According to LDA, a sheet of r-BN (space group R3m) (1 layer) has an electron affinity χ of 1.53 eV. As measured, BN (cubic, F-43m) has an electron affinity of -0.3 eV.
According to PBE0@PBE, a free-standing 2D crystal of rhombohedral moly disulfide (2-layer slab) (remark: doubtful) has an electron affinity χ of 3.56 eV. When MoS2 (P63/mmc) is measured, the electron affinity is 4 eV.
According to r2SCAN+D3(BJ), the (001) surface of KH (space group Fm-3m) (16.8 Å film) (remark: doubtful: the cell, or its vacuum, may be too small for this result) has an electron affinity χ of 0.40 eV.
At the HSE06 level, wurtzite mercury(II) sulfide(10-10) (space group P63mc, No. 186) (14.4 Å thick film) shows an electron affinity χ of 5.14 eV.
According to RPBE+D3, a free-standing 2D crystal of ordered SnS0.5Se1.5 (space group P21/m, No. 11) (2-layer slab) has an electron affinity χ of 4.89 eV.
According to LDA, AlBGaInSb4(0 1 0) (space group Cm, No. 8) (4.3 Å thick film) has an electron affinity χ of 4.14 eV.
At the PBE level, HgMgTe3Zn(1 0 0) (space group Imm2, No. 44) (4.5 Å thick film) shows an electron affinity χ of 3.30 eV.
According to PBE, the (010) surface of MgLa2TiO6 (space group P21/c) (8.4 Å film) has an electron affinity χ of 2.75 eV.
At the LDA level, the (0 1 0) face of stannous sulfide (SnS) (space group Pnma, No. 62) (4.0 Å thick film) shows an electron affinity χ of 4.22 eV. As measured, SnS (Pnma) has an electron affinity of 3.65 eV (single crystal, 300 K, XPS and IPES).
According to PBEsol, ordered Ge0.5Si0.5O2(0 1 0) (space group Pc, No. 7) (5.1 Å thick film) has an electron affinity χ of 4.05 eV.
According to HSE06+D3(BJ), AlLi2O4V(1 0 0) (space group Pmmn, No. 59) (10.1 Å thick film) has an electron affinity χ of 1.40 eV.
At the HSE06@PBE level, CuPt-ordered Ga0.5Al0.5As(11-20) (8.1 Å thick film) shows an electron affinity χ of 3.78 eV.
According to HSE06, the (11-20) face of lutetium(III) fluoride (LuF3) (space group P-3m1, No. 164) (5.8 Å thick film) has an electron affinity χ of 1.46 eV.
According to PBEsol, ClKO3 phase II(11-20) (8.6 Å thick film) has an electron affinity χ of 1.14 eV.
At the PBE0@PBE level, CuPt-ordered In0.5Ga0.5P(11-20) (4.1 Å thick film) shows an electron affinity χ of 3.00 eV.
At the PBEsol level, the (11-20) surface of wurtzite AlP (space group P63mc) (5.8 Å film) shows an electron affinity χ of 4.55 eV.